DFT results

DFT (r2SCAN) predicts that Bi5CuS8 (space group C2, monoclinic) has a valence-band separation E_v1 − E_v2 of 0.44 eV.

DFT (r2SCAN) gives Tl2BaZnF6 (space group R-3, rhombohedral) a valence-band separation E_v1 − E_v2 of 0.05 eV.

r²SCAN+rVV10 gives NaLiBa2Cl6 (space group P21/c, monoclinic) a valence-band separation E_v1 − E_v2 of 0.00 eV.

DFT (r2SCAN) predicts that KNaRe2O8 (space group C2/m, monoclinic) has a valence-band separation E_v1 − E_v2 of 0.00 eV.